Calculated properties

The reaction P=O + HCl → P(Cl)-OH of one molecule with one P=O bond in Si<sub>32</sub>P<sub>4</sub>O<sub>74</sub> supercell representing PSG with Si/P = 8 (at one 1.45 Å bond picked as typical, with the attacked P bonded to O at 1.45, O at 1.55, O at 1.55 and O at 1.59 Å, and the double bond's O to 1 P, with the molecule beside it, before it reacts) was studied in r2SCAN+rVV10 (remark: the glass is a bond-switching model), where its r(P···O), attacked P to double-bond O equals 1.45 Å, its P···Cl separation of the attacked centre and the guest molecule's Cl equals 3.72 Å, its internuclear distance r from the transferred H to the Cl of the attacking molecule equals 1.35 Å and its O–H distance for the double-bonded O and the transferred H equals 4.65 Å.